Simulation summary

- baddeleyite-type hafnium oxide, vacancy–lanthanum complex (V_{O}–La_{Hf}), charge 0, spin 1/2, on the O site with 3 Hf at a mean 2.08 Å, about C1 symmetry, nucleus: Hf with 6 O at 2.06 to 2.17 Å, with the most spin: DD-PBE0 on HSE06 geometries (remark: hardly checked against measurements for such a metal; the orbital term is left out, and may be large; the isotropic part lacks core polarization) A_iso(¹⁷⁷Hf) 162 MHz, dipolar ¹⁷⁷Hf hyperfine coupling constant T (A∥ = a_iso + 2T) 12.6 MHz